[HSE06] bixbyite In2O3 (Ia-3), Ti on In's site next to Zn on In's site, charge +1, spin 1/2, on the In site with 6 O at a mean 2.19 Å and the In site with 6 O at a mean 2.19 Å, about C1 symmetry, nucleus: In with 6 O at 2.15 to 2.26 Å, 2.26 Å from the atom with the most spin (remark: a lower, rearranged state exists; the isotropic part lacks core polarization): A_iso(¹¹⁵In) = -58.8 MHz, axial hyperfine parameter b for indium-115 (with A∥ = a + 2b) = -1.92 MHz
[PBEsol on HSE06 geometries] ZB indium phosphide, (V_{P}–Si_{In}) defect complex, charge +1, spin 1/2, about Cs symmetry, nucleus: In with 4 P at 2.54 to 2.61 Å, 4.03 Å from the atom with the most spin, mean of 2 alike (remark: the isotropic part lacks core polarization): A_iso(¹¹⁵In) = 192 MHz, axial hyperfine parameter b for indium-115 (with A∥ = a + 2b) = 13.3 MHz
[HSE06] IGZO (P2/m), (V_{In}–N_{O}) defect complex, Ga and Zn ordered in rows, charge -1, spin 1/2, on the In site with 6 O at a mean 2.19 Å and the O site with 1 Ga and 3 In at a mean 2.15 Å, about C1 symmetry, nucleus: In with 6 O at 2.08 to 2.31 Å, 3.11 Å from the atom with the most spin (remark: this charge is never the stable one; the isotropic part lacks core polarization): A_iso(¹¹⁵In) = 11.2 MHz, axial hyperfine parameter b for indium-115 (with A∥ = a + 2b) = 1.81 MHz
[DD-PBE0 on HSE06 geometries] hexagonal gallium nitride, (In_{Ga}–B_{Ga}) defect complex, charge +1, spin 1/2, about C1 symmetry, nucleus: In with 4 N at 2.09 to 2.16 Å, part of the defect, 3.83 Å from the atom with the most spin (remark: the isotropic part lacks core polarization): A_iso(¹¹⁵In) = -3.13 MHz, axial hyperfine parameter b for indium-115 (with A∥ = a + 2b) = 0.31 MHz